Relaxed structures from a DFT study of the ligand transfer F* + SiHCl3 → Cl* + SiHFCl2, which hands Cl to a top Li atom (originally bonded to 5 F) on LiF(100)

They can include metastable forms and reference structures, such as a clean host or a free molecule. Learned potentials proposed many of the starting structures, and made any amorphous part.

A slab (Cl3F75HLi75Si), relaxed in r2SCAN+rVV10 with the first 60 atoms held:
155
Lattice="11.5842 0 0 -5.4514 10.2214 0 0 0 25" pbc="T T F"
F 0 0 6
F 2.726 0.682 6
F 5.452 1.363 6
F 8.177 2.044 6
F -0.681 2.726 6
F 2.045 3.407 6
F 4.77 4.088 6
F 7.496 4.77 6
F -1.363 5.451 6
F 1.363 6.133 6
F 4.089 6.814 6
F 6.814 7.496 6
F -2.044 8.177 6
F 0.682 8.859 6
F 3.407 9.54 6
Li 7.155 0.34 6.057
Li 9.881 1.022 6.057
Li 1.022 1.703 6.057
Li 3.748 2.385 6.057
Li 6.473 3.066 6.057
Li 9.199 3.748 6.058
Li 0.341 4.429 6.057
Li 3.066 5.111 6.057
Li 5.792 5.792 6.057
Li -3.066 6.473 6.057
Li -0.341 7.155 6.058
Li 2.385 7.836 6.057
Li 5.111 8.518 6.057
Li -3.748 9.199 6.057
Li -1.022 9.881 6.058
Li 0 0 7.998
F 7.155 0.341 8.009
Li 2.725 0.681 7.998
F 9.881 1.022 8.008
Li 5.451 1.363 7.999
F 1.023 1.704 8.008
Li 8.177 2.044 7.998
F 3.748 2.385 8.009
Li -0.682 2.725 7.998
F 6.474 3.067 8.008
Li 2.044 3.407 7.998
F 9.2 3.748 8.008
Li 4.77 4.088 7.998
F 0.341 4.429 8.008
Li 7.495 4.77 7.998
F 3.067 5.111 8.009
Li -1.363 5.451 7.998
F 5.793 5.792 8.008
Li 1.363 6.133 7.998
F -3.066 6.474 8.008
Li 4.088 6.814 7.998
F -0.34 7.155 8.008
Li 6.814 7.495 7.998
F 2.385 7.837 8.009
Li -2.045 8.177 7.998
F 5.111 8.518 8.008
Li 0.681 8.858 7.998
F -3.747 9.199 8.008
Li 3.407 9.54 7.998
F -1.022 9.881 8.008
F 0.001 -0.001 9.994
Li 7.155 0.341 9.994
F 2.726 0.681 9.995
Li 9.881 1.022 9.994
F 5.452 1.364 9.994
Li 1.023 1.703 9.993
F 8.177 2.044 9.993
Li 3.748 2.385 9.994
F -0.681 2.726 9.993
Li 6.473 3.066 9.993
F 2.045 3.407 9.993
Li 9.199 3.747 9.992
F 4.771 4.089 9.995
Li 0.343 4.429 9.992
F 7.495 4.769 9.993
Li 3.067 5.111 9.994
F -1.362 5.451 9.992
Li 5.792 5.792 9.995
F 1.364 6.133 9.993
Li -3.067 6.474 9.99
F 4.09 6.814 9.994
Li -0.34 7.156 9.992
F 6.814 7.496 9.994
Li 2.386 7.837 9.994
F -2.045 8.178 9.993
Li 5.111 8.518 9.994
F 0.68 8.859 9.993
Li -3.748 9.2 9.995
F 3.407 9.54 9.994
Li -1.022 9.882 9.993
Li 0.001 -0.001 11.991
F 7.154 0.341 11.979
Li 2.725 0.681 11.992
F 9.879 1.023 11.977
Li 5.451 1.363 11.992
F 1.023 1.705 11.978
Li 8.176 2.044 11.989
F 3.748 2.385 11.98
Li -0.681 2.724 11.988
F 6.473 3.067 11.981
Li 2.045 3.407 11.988
F 9.2 3.749 11.977
Li 4.77 4.09 11.992
F 0.341 4.429 11.977
Li 7.491 4.767 11.988
F 3.066 5.11 11.978
Li -1.357 5.448 11.981
F 5.795 5.793 11.985
Li 1.364 6.134 11.988
F -3.064 6.473 11.97
Li 4.09 6.814 11.992
F -0.34 7.155 11.977
Li 6.812 7.497 11.989
F 2.384 7.838 11.977
Li -2.043 8.183 11.987
F 5.113 8.517 11.981
Li 0.682 8.86 11.989
F -3.747 9.198 11.985
Li 3.407 9.54 11.99
F -1.023 9.881 11.981
Li 7.155 0.341 13.933
Li 9.879 1.023 13.929
Li 1.021 1.705 13.929
Li 3.747 2.386 13.934
Li 6.473 3.066 13.935
Li 9.201 3.744 13.927
Li 0.343 4.429 13.929
Li 3.065 5.112 13.928
Li -3.052 6.466 13.883
Li -0.336 7.157 13.927
Li 2.385 7.837 13.929
Li 5.105 8.522 13.937
Li -1.022 9.882 13.935
F 11.578 0.005 13.978
F 2.725 0.685 13.993
F 5.452 1.363 13.991
F 8.177 2.046 13.989
F -0.682 2.727 13.988
F 2.043 3.409 13.989
F 4.767 4.088 13.992
F 7.502 4.77 13.989
F -1.363 5.452 13.988
Li 5.785 5.787 13.955
F 1.361 6.133 13.988
F 4.082 6.818 13.978
F 6.828 7.488 13.998
F -2.04 8.172 13.989
F 0.681 8.859 13.989
Li -3.746 9.208 13.955
F 3.406 9.542 13.989
H -3.029 6.451 16.124
Cl 5.76 6.183 16.817
Cl -4.102 9.045 16.817
Si 7.592 7.029 17.063
Cl -3.348 6.644 18.951

A slab (Cl3F75HLi75Si), relaxed in r2SCAN+rVV10 with the first 60 atoms held:
155
Lattice="11.5842 0 0 -5.4514 10.2214 0 0 0 25" pbc="T T F"
F 0 0 6
F 2.726 0.682 6
F 5.452 1.363 6
F 8.177 2.044 6
F -0.681 2.726 6
F 2.045 3.407 6
F 4.77 4.088 6
F 7.496 4.77 6
F -1.363 5.451 6
F 1.363 6.133 6
F 4.089 6.814 6
F 6.814 7.496 6
F -2.044 8.177 6
F 0.682 8.859 6
F 3.407 9.54 6
Li 7.155 0.34 6.057
Li 9.881 1.022 6.057
Li 1.022 1.703 6.057
Li 3.748 2.385 6.057
Li 6.473 3.066 6.057
Li 9.199 3.748 6.058
Li 0.341 4.429 6.057
Li 3.066 5.111 6.057
Li 5.792 5.792 6.057
Li -3.066 6.473 6.057
Li -0.341 7.155 6.058
Li 2.385 7.836 6.057
Li 5.111 8.518 6.057
Li -3.748 9.199 6.057
Li -1.022 9.881 6.058
Li 0 0 7.998
F 7.155 0.341 8.009
Li 2.725 0.681 7.998
F 9.881 1.022 8.008
Li 5.451 1.363 7.999
F 1.023 1.704 8.008
Li 8.177 2.044 7.998
F 3.748 2.385 8.009
Li -0.682 2.725 7.998
F 6.474 3.067 8.008
Li 2.044 3.407 7.998
F 9.2 3.748 8.008
Li 4.77 4.088 7.998
F 0.341 4.429 8.008
Li 7.495 4.77 7.998
F 3.067 5.111 8.009
Li -1.363 5.451 7.998
F 5.793 5.792 8.008
Li 1.363 6.133 7.998
F -3.066 6.474 8.008
Li 4.088 6.814 7.998
F -0.34 7.155 8.008
Li 6.814 7.495 7.998
F 2.385 7.837 8.009
Li -2.045 8.177 7.998
F 5.111 8.518 8.008
Li 0.681 8.858 7.998
F -3.747 9.199 8.008
Li 3.407 9.54 7.998
F -1.022 9.881 8.008
F 0.001 0 9.994
Li 7.154 0.34 9.992
F 2.727 0.682 9.995
Li 9.882 1.021 9.992
F 5.451 1.363 9.994
Li 1.023 1.703 9.994
F 8.178 2.044 9.992
Li 3.748 2.385 9.994
F -0.681 2.726 9.993
Li 6.473 3.067 9.991
F 2.045 3.407 9.995
Li 9.2 3.749 9.992
F 4.77 4.089 9.994
Li 0.342 4.43 9.994
F 7.496 4.771 9.993
Li 3.067 5.111 9.994
F -1.363 5.452 9.994
Li 5.792 5.793 9.995
F 1.364 6.133 9.995
Li -3.067 6.475 9.993
F 4.089 6.814 9.995
Li -0.341 7.155 9.994
F 6.814 7.495 9.995
Li 2.385 7.836 9.994
F -2.045 8.177 9.995
Li 5.111 8.517 9.994
F 0.68 8.859 9.994
Li -3.747 9.2 9.995
F 3.407 9.54 9.993
Li -1.023 9.88 9.994
Li 0.001 -0.001 11.989
F 7.155 0.341 11.978
Li 2.726 0.683 11.992
F 9.881 1.022 11.978
Li 5.447 1.359 11.988
F 1.022 1.703 11.978
Li 8.182 2.041 11.981
F 3.75 2.385 11.985
Li -0.68 2.727 11.989
F 6.475 3.066 11.97
Li 2.045 3.407 11.991
F 9.199 3.748 11.978
Li 4.767 4.09 11.989
F 0.339 4.43 11.977
Li 7.496 4.775 11.988
F 3.069 5.11 11.982
Li -1.362 5.452 11.988
F 5.793 5.79 11.985
Li 1.363 6.134 11.99
F -3.066 6.474 11.981
Li 4.09 6.813 11.992
F -0.341 7.156 11.979
Li 6.813 7.495 11.993
F 2.384 7.837 11.977
Li -2.045 8.178 11.991
F 5.111 8.519 11.978
Li 0.681 8.858 11.989
F -3.748 9.2 11.981
Li 3.407 9.539 11.987
F -1.023 9.881 11.982
Li 7.157 0.335 13.927
Li 9.881 1.023 13.929
Li 1.02 1.704 13.928
Li 6.487 3.058 13.883
Li 9.204 3.75 13.927
Li 0.342 4.431 13.929
Li 3.062 5.114 13.938
Li -3.064 6.474 13.934
Li -0.341 7.157 13.932
Li 2.384 7.835 13.929
Li 5.109 8.521 13.928
Li -3.75 9.2 13.934
Li -1.023 9.88 13.935
F 11.582 0.001 13.988
F 2.723 0.681 13.993
F 5.458 1.362 13.989
F 8.177 2.044 13.988
Li 3.741 2.38 13.955
F -0.683 2.726 13.988
F 2.037 3.411 13.978
F 4.783 4.081 14
F 7.5 4.765 13.989
F -1.363 5.451 13.989
Li 5.794 5.802 13.956
F 1.362 6.134 13.988
F 4.083 6.819 13.978
F 6.814 7.499 13.993
F -2.044 8.177 13.99
F 0.682 8.859 13.989
F 3.406 9.542 13.988
H 6.512 3.049 16.135
Cl 3.717 2.765 16.82
Cl 5.421 5.638 16.821
Si 5.543 3.624 17.07
Cl 6.182 3.243 18.96
